* Fe2PtCu (space group Cmmm, orthorhombic): DFT (r2SCAN) reflectance (450 nm) 53 %, reflectance (550 nm) 60 %, reflectance (633 nm) 61 %, reflectance (650 nm) 61 %
* CaPdAuGa2 (space group I-4m2, tetragonal): DFT (r2SCAN) reflectance (450 nm) 57 %, reflectance (550 nm) 72 %, reflectance (633 nm) 70 %, reflectance (650 nm) 72 %
* Ca2Zn2Ga3 (space group C2/m, monoclinic): DFT (r2SCAN) reflectance (450 nm) 60 %, reflectance (550 nm) 62 %, reflectance (633 nm) 61 %, reflectance (650 nm) 61 %
* CrFeAl (space group I4mm, tetragonal): DFT (r2SCAN) reflectance (450 nm) 53 %, reflectance (550 nm) 56 %, reflectance (633 nm) 54 %, reflectance (650 nm) 53 %
* YMgAu (space group P-62m, hexagonal): DFT (r2SCAN) reflectance (450 nm) 55 %, reflectance (550 nm) 64 %, reflectance (633 nm) 64 %, reflectance (650 nm) 63 %
* CeAm2O6 (space group P-3m1, trigonal): DFT (r2SCAN) reflectance (450 nm) 19 %, reflectance (550 nm) 15 %, reflectance (633 nm) 9 %, reflectance (650 nm) 10 %
* Ni3RuSi2 (space group Pmc21, orthorhombic): DFT (r2SCAN) reflectance (450 nm) 47 %, reflectance (550 nm) 49 %, reflectance (633 nm) 51 %, reflectance (650 nm) 52 %
* Zr2Nb2Pd (space group I4/mmm): DFT (r2SCAN) reflectance (450 nm) 59 %, reflectance (550 nm) 62 %, reflectance (633 nm) 64 %, reflectance (650 nm) 64 %
* Ga5Al4 (space group I4/mmm, tetragonal): DFT (r2SCAN) reflectance (450 nm) 94 %, reflectance (550 nm) 93 %, reflectance (633 nm) 93 %, reflectance (650 nm) 93 %
* YNbC2 (space group Pnma, orthorhombic): DFT (r2SCAN) reflectance (450 nm) 40 %, reflectance (550 nm) 44 %, reflectance (633 nm) 46 %, reflectance (650 nm) 47 %
* Ba2Ag5Zn3 (space group P-4m2, tetragonal): DFT (r2SCAN) reflectance (450 nm) 65 %, reflectance (550 nm) 73 %, reflectance (633 nm) 69 %, reflectance (650 nm) 69 %
* In2GaBi (space group P4/mmm, tetragonal): r2SCAN+rVV10 reflectance (450 nm) 86 %, reflectance (550 nm) 85 %, reflectance (633 nm) 86 %, reflectance (650 nm) 86 %
* Zr4PdZn3 (space group P4/mmm, tetragonal): DFT (r2SCAN) reflectance (450 nm) 49 %, reflectance (550 nm) 57 %, reflectance (633 nm) 55 %, reflectance (650 nm) 55 %
* Ni9InSi2 (space group P4/mmm, tetragonal): DFT (r2SCAN) reflectance (450 nm) 59 %, reflectance (550 nm) 67 %, reflectance (633 nm) 69 %, reflectance (650 nm) 69 %
* Gd2Ni2Cu (space group Immm, orthorhombic): DFT (r2SCAN) reflectance (450 nm) 55 %, reflectance (550 nm) 54 %, reflectance (633 nm) 55 %, reflectance (650 nm) 55 %
* Ca2IrCuAl (space group Imm2, orthorhombic): DFT (r2SCAN) reflectance (450 nm) 47 %, reflectance (550 nm) 50 %, reflectance (633 nm) 53 %, reflectance (650 nm) 54 %
* BaSr2Al2Sn2 (space group Immm, orthorhombic): DFT (r2SCAN) reflectance (450 nm) 47 %, reflectance (550 nm) 44 %, reflectance (633 nm) 42 %, reflectance (650 nm) 42 %
* CsInGe (space group P4/nmm): DFT (r2SCAN) reflectance (450 nm) 49 %, reflectance (550 nm) 52 %, reflectance (633 nm) 54 %, reflectance (650 nm) 53 %
* RhZn13 (space group C2/m, monoclinic): DFT (r2SCAN) reflectance (450 nm) 69 %, reflectance (550 nm) 68 %, reflectance (633 nm) 66 %, reflectance (650 nm) 66 %
* La2Ni4Ge3As (space group P4mm, tetragonal): DFT (r2SCAN) reflectance (450 nm) 40 %, reflectance (550 nm) 44 %, reflectance (633 nm) 47 %, reflectance (650 nm) 47 %
* Hf2CAs (space group R3m): DFT (r2SCAN) reflectance (450 nm) 42 %, reflectance (550 nm) 40 %, reflectance (633 nm) 38 %, reflectance (650 nm) 39 %
* La2GaSn (space group Amm2): DFT (r2SCAN) reflectance (450 nm) 49 %, reflectance (550 nm) 48 %, reflectance (633 nm) 48 %, reflectance (650 nm) 48 %
* HgBiAs (space group Cmcm): r2SCAN+rVV10 reflectance (450 nm) 79 %, reflectance (550 nm) 81 %, reflectance (633 nm) 83 %, reflectance (650 nm) 83 %
* NiAsP (space group P21/c): DFT (r2SCAN) reflectance (450 nm) 58 %, reflectance (550 nm) 57 %, reflectance (633 nm) 57 %, reflectance (650 nm) 57 %
* Rh2IrGa3 (space group P4/mmm, tetragonal): DFT (r2SCAN) reflectance (450 nm) 47 %, reflectance (550 nm) 46 %, reflectance (633 nm) 46 %, reflectance (650 nm) 46 %
* FeCo2 (space group P-3m1, trigonal): DFT (r2SCAN) reflectance (450 nm) 49 %, reflectance (550 nm) 52 %, reflectance (633 nm) 55 %, reflectance (650 nm) 55 %
* CaPdCuGa (space group R3m): DFT (r2SCAN) reflectance (450 nm) 42 %, reflectance (550 nm) 58 %, reflectance (633 nm) 69 %, reflectance (650 nm) 71 %
* Ba2Pt4GaGe3 (space group P-4m2, tetragonal): DFT (r2SCAN) reflectance (450 nm) 46 %, reflectance (550 nm) 58 %, reflectance (633 nm) 61 %, reflectance (650 nm) 61 %
* Hf2Be17 (space group R-3m, rhombohedral): DFT (r2SCAN) reflectance (450 nm) 47 %, reflectance (550 nm) 50 %, reflectance (633 nm) 53 %, reflectance (650 nm) 53 %
* CrMn5Fe2 (space group I4/mmm, tetragonal): DFT (r2SCAN) reflectance (450 nm) 53 %, reflectance (550 nm) 62 %, reflectance (633 nm) 62 %, reflectance (650 nm) 62 %
* Ba3Ag2Au (space group Cmmm, orthorhombic): DFT (r2SCAN) reflectance (450 nm) 49 %, reflectance (550 nm) 35 %, reflectance (633 nm) 25 %, reflectance (650 nm) 26 %
* BaAu6In4 (space group P-6, hexagonal): DFT (r2SCAN) reflectance (450 nm) 62 %, reflectance (550 nm) 65 %, reflectance (633 nm) 72 %, reflectance (650 nm) 73 %